Calculated properties

Calculations on CrMo2B12 in Immm with PBE (remark: doubtful: it includes the strain energy of another functional's geometry) yield a formation energy from the elements of -0.2 eV per atom.
Calculations on IrO2 (iridium oxide) in P42/mnm with PBEsol yield a density of electronic states g(E) within roughly 0.2 eV on either side of the Fermi level of 0.504 states/eV per atom.
With PBEsol, we obtain for LaGe2NbO8 in I-4m2 a formation energy from the elements of -2.3 eV per atom.
Calculations on Ge2SiN4 in P21/m with PBEsol yield a shortest interatomic distance of 1.734 angstrom.
With MACE-MPA-0 (machine-learned potential), we obtain for WMnAs in P4/nmm (remark: without LO-TO splitting) a highest-frequency Γ mode without LO–TO splitting of 294 cm^-1.
Calculations on the neutral Zn vacancy in PtAgCuZn in Pmm2 (vs. pure elements, 32 atoms/cell) with r2SCAN yield an energy of formation of 1.2 eV.
With LDA, we obtain for HfScN2 in P4/mmm a V/N of 11 Å³ per atom.
Calculations on a substitutional S impurity at the F site in H4PF in P63mc (sublattice concentration 1/6) with PBEsol yield a total magnetization of the cell of 1 μB and a largest atomic spin magnetic moment of 0.127 μB.